Simulation summary

At the GGA-PBEsol level, monoclinic AlGa2PAs2 (Pm, No. 6) (+1% isotropic strain within the (001) plane) shows an atomic volume of 22.2 Å³ per atom.